Simulation summary

interstitial O at the coincidence interface of Al-terminated θ-CuAl2(001) with Ta-terminated WC-type TaN(0001), one solute atom per 1.08 nm², matched at 3:15 surface cells, rotated by 15°, TaN strained by 0.1% and -3.7% by RPBE (remark: the same calculation in r2SCAN missed its lab check; an idealized interface, with no sites tried inside the TaN; the conductor would break within itself first; the fracture surfaces are metastable) → Rice-Wang change in work of separation per solute atom, solute on the CuAl2 fracture surface (negative if embrittling) -0.16 eV
TaN (P-6m2), free-standing 3.05 nm thick (10-10) film, 24 atomic layers, unlike faces with the top one Ta-terminated, 300 K, current along [1-210] by PBEsol + non-self-consistent spin-orbit coupling on rescaled r2SCAN geometries (remark: not checked against measurements) → G_ball/W 9.48 G₀/nm, area-normalized ballistic conductance 0.242 ×10¹⁵ S/m², ballistic conductance per area normalized to the bulk value 12.7, conductivity normalised by its bulk value at the same constant τ 14.3
monoclinic HfO2 (P2_1/c), nearest-neighbor Si_Hf–La_Hf pair, charge -1, atom: Si with 4 O at 1.63 to 1.70 Å, part of the defect by r2SCAN ΔSCF (remark: such values missed their lab check; the frozen core may make Si's shifts 10 to 20% too large) → Si 2p core-level binding energy shift relative to substitutional Si on the Hf site in charge state 0 -0.34 eV, initial-state contribution to the Si 2p core-level shift relative to substitutional Si on the Hf site in charge state 0 -0.39 eV, final-state component of the Si 2p CLS (vs. Si_Hf with q = 0) 0.05 eV
OH* dissociation to H* and O* on the Al-terminated NiAl(100) surface by harmonic transition-state theory on r2SCAN+rVV10//rev-vdW-DF2 (remark: the same calculation in rev-vdW-DF2 missed its lab check on barriers) → log₁₀ of the forward rate constant kf (s⁻¹) at 200 °C 5.5, log₁₀ of the forward rate constant kf (s⁻¹) at 300 °C 6.8, log₁₀ of the forward rate constant kf (s⁻¹) at 400 °C 7.8, log10(k_rev/s⁻¹) at 300 °C, per site at unit coverages 2.4